Simulation summary

Mg<sub>2</sub>SeI<sub>2</sub>, Cl substitutional on Se (Cl<sub>Se</sub>) in a sheet, 1 in every 9 substituted | r²SCAN (remark: doubtful) | total magnetic moment per cell: 0.500 μ_B | largest local magnetic moment (spin contribution): 0.016 μ_B
InNbO<sub>3</sub>, neutral In-on-Nb antisite defect (In<sub>Nb</sub>) in a sheet, 30-site supercell | HSE (remark: doubtful) | electron affinity: 5.0 eV